crystal & functional & remark & segregation energy from the same defect in bulk NiSi (negative if bound) [eV] \\
\hline
diffusion of the interstitial B along the (011) twin boundary in MnP-type NiSi & RPBE & not checked against measurements & -0.46 \\